Within DFT-LDA, a neutral H interstitial in Nb2CN (space group Pmm2) (32-atom cell, from the pure elements) (remark: doubtful: it includes the strain energy of another functional's geometry) is found to have a ΔEf of -0.43 eV.